compound	symmetry	theory	saturation magnetic polarisation J<sub>s</sub> [T]
CoV3(PO4)4	P1	r²SCAN+U	0.085